- orthorhombic SnSiO₄ [Cmmm, #65], (001) in-plane biaxial strain of -0.75%: PBEsol+D3(BJ) energy relative to the unstrained structure 1.425 meV/atom, mean in-plane stress (negative in compression) -3.121 GPa
- orthorhombic W₂SSe₃ [Pmn2₁, #31], +5.4% [100]/[010] shear strain: PET-OMAD-S+D3(BJ) (machine-learned potential) energy relative to the unstrained structure 3.928 meV/atom, tangential stress 1.097 GPa
- rhombohedral PbSi₄C₅ [R3m, #160], (0001) in-plane biaxial strain of -3.6%: PBE energy relative to the unstrained structure 47.99 meV/atom, mean in-plane stress (negative in compression) -19.18 GPa
- baddeleyite (zirconium oxide), (010) in-plane biaxial strain of +1.6%: PBEsol energy relative to the unstrained structure 4.456 meV/atom, mean in-plane stress (negative in compression) 4.119 GPa
- zinc-blende ZnS [F-43m], +0.5% biaxial strain in the (111) plane: MS2 energy relative to the unstrained structure 0.302 meV/atom, mean in-plane stress (negative in compression) 0.781 GPa
- monoclinic NbTi₃Si₂Ge₂ [Pm, #6], (001) in-plane biaxial strain of -1.5%: r2SCAN+D3(BJ) (remark: doubtful: it includes the strain energy of another functional's geometry) energy relative to the unstrained structure -2.485 meV/atom
- SiO2 [I41/amd], +3% biaxial strain in the (100) plane: SevenNet-0 (machine-learned potential) energy relative to the unstrained structure 17.44 meV/atom, mean in-plane stress (negative in compression) 9.916 GPa
- monoclinic lanthanum orthotantalate [P2₁/c, #14], -1.5% axial strain in the [100] direction: PET-OMat-S (machine-learned potential) energy relative to the unstrained structure 1.292 meV/atom, uniaxial normal stress (compression negative) -2.086 GPa
- AlB2N3 [Cmc21], +1.6% biaxial strain in the (010) plane: MACE-MPA-0 (machine-learned potential) energy relative to the unstrained structure 6.523 meV/atom, mean in-plane stress (negative in compression) 8.693 GPa
- hexagonal MoRu [P-6m2, #187], (0001) in-plane biaxial strain of -1.2%: MACE-MPA-0 (machine-learned potential) energy relative to the unstrained structure 5.648 meV/atom, mean in-plane stress (negative in compression) -5.231 GPa
- WS2 [P63/mmc], +2.4% biaxial strain in the (0001) plane, other dimensions held: r2SCAN+D3(BJ)-ATM energy relative to the unstrained structure 19.51 meV/atom, mean in-plane stress (negative in compression) 6.828 GPa
- orthorhombic Na₂Si₂O₅ (disodium disilicate) [Ccc2, #37], (001) in-plane biaxial strain of +0.5%: r2SCAN energy relative to the unstrained structure 0.312 meV/atom, mean in-plane stress (negative in compression) 0.825 GPa